First-principles data

compound & symmetry & method & result \\
\hline
RuRh4Pt5 & #123 & r2SCAN meta-GGA & mean Bader charge (Ru) 0.38 e; mean Bader charge (Rh) 0.18 e; mean Bader charge (Pt) -0.22 e \\
TaPd6Au5 & #65 & r2SCAN meta-GGA & mean Bader charge (Ta) 1.74 e; mean Bader charge (Pd) -0.11 e; mean Bader charge (Au) -0.22 e \\